Simulation summary

crystal, system, functional, remark, result
V_O–Cl complex near the a-Al2O3/a-InGaZnO4 interface, "depth in a-InGaZnO4 = 0.2 Å, relative to interface 1", HSE06, one site in one model; a lower structure may be missing; not checked against measurements, "passivation reaction energy (negative if exothermic) exchanging atoms with Cl2 molecules (Fermi level at mid-gap of amorphous InGaZnO4) -0.17 eV; passivation reaction energy (negative if exothermic) from HCl, releasing 1/2 H2 (Fermi level at mid-gap of amorphous InGaZnO4) 0.81 eV"
an O vacancy with added Cl near the interface of amorphous HfO2 on amorphous In2O3, 0.6 Å into the amorphous In2O3 from interface 1, HISS, one site in one model; a lower structure may be missing; not checked against measurements, "passivation reaction energy (negative if exothermic) exchanging atoms with Cl2 molecules (Fermi level at mid-gap of amorphous In2O3) -0.27 eV; passivation reaction energy (negative if exothermic) from HCl, releasing 1/2 H2 (Fermi level at mid-gap of amorphous In2O3) 0.75 eV"
V_O–Cl complex near the a-SiO2/a-InGaZnO4 interface, "depth in a-SiO2 = 0.3 Å, relative to interface 1", HISS, one site in one model; a nearby site is lower; a lower state of another sort isn't counted; not checked against measurements, "passivation reaction energy (negative if exothermic) exchanging atoms with Cl2 molecules (Fermi level at mid-gap of amorphous InGaZnO4) -0.48 eV; passivation reaction energy (negative if exothermic) from HCl, releasing 1/2 H2 (Fermi level at mid-gap of amorphous InGaZnO4) 0.54 eV"